First-principles data

Crystal  Symmetry  Method  Cs-site bond distance averaged over the first neighbor shell [Å]
monoclinic GaCs3O3  C2/m, no. 12  PBEsol  3.126
monoclinic Ag2Cs2SiGeO6  C2, no. 5  PBEsol  2.987